According to r2SCAN+rVV10, TlPbOF [Pmc21] has a formation enthalpy of -1.55 eV atom⁻¹. At the r2SCAN+rVV10 level, Na2TiSe2S [C2/c] shows a formation enthalpy of -1.36 eV atom⁻¹. According to r2SCAN+rVV10, Ca3H4(CN2) [R-3m, No. 166] has a formation enthalpy of -0.81 eV atom⁻¹. At the r2SCAN+rVV10 level, Cs2PoSe3 [Cm, No. 8] shows a formation enthalpy of -0.87 eV atom⁻¹. According to HSE06 hybrid DFT, PbCO3 [R-3c, No. 167] has a formation enthalpy of -1.38 eV atom⁻¹. In experiments on PbCO3 (Pnma), the formation enthalpy is -166.7 kcal/mol (crystalline). At the r2SCAN+rVV10 level, ZnIn2SnTe4 [P3m1] shows a formation enthalpy of -0.36 eV atom⁻¹. According to r2SCAN+rVV10, Sr2Cd2SbAs2 [C2/m, No. 12] has a formation enthalpy of -0.89 eV atom⁻¹. At the r2SCAN meta-GGA level, NaAg(IO3)2 [P21/c, No. 14] shows a formation enthalpy of -0.63 eV atom⁻¹. According to r2SCAN meta-GGA, NaZn2ScS4 [Pmn21, No. 31] has a formation enthalpy of -1.33 eV atom⁻¹. According to HSE06+D3, WI4Br2 [C2/m, No. 12] has a formation enthalpy of -0.15 eV atom⁻¹. At the r2SCAN meta-GGA level, CsRbPb2Br6 [Pm, No. 6] shows a formation enthalpy of -1.47 eV atom⁻¹. According to DFT (PBE), Zr2TiN3 [I4/mmm, No. 139] has a formation enthalpy of -1.68 eV atom⁻¹.